RhCo [R-3m, no. 166] was studied in LDA (remark: not the ground state), where its density equals 11.41 g/cm³, its mean distance to the nearest neighbour equals 2.531 Å, its lattice constant a equals 2.576 Å, its lattice constant c equals 12.29 Å and its shortest distance from Rh to another atom equals 2.531 Å.